compound & system & theory & remark & Fermi contact term for ¹¹⁵In [MHz] & ¹¹⁵In HFCC (smallest-magnitude principal component) [MHz] & intermediate-magnitude principal value of the ¹¹⁵In hyperfine tensor [MHz] & largest-magnitude principal value of the ¹¹⁵In hyperfine tensor [MHz] \\
\hline
InGaZnO$_4$ in the amorphous state & In atom (neighbours O at 2.02, 2.08, 2.10, 2.10 and 2.36 Å; nearest metal Ga at 3.20 Å; 3.57 Å from the defect) at interstitial H (charge 0; as H on metal; nearest metals Zn at 1.7 Å, Zn at 1.7 Å, Ga at 3.1 Å, Ga at 3.2 Å and Zn at 3.4 Å) & r2SCAN & a learned potential made the glass; the structure isn't a minimum in HSE06; this method's Ga and In couplings were 30 to 70% too small in two measured radicals; the isotropic part lacks core polarization; this form is never the stable one in HSE06 & -24.3 & -23.7 & -24.2 & -24.9 \\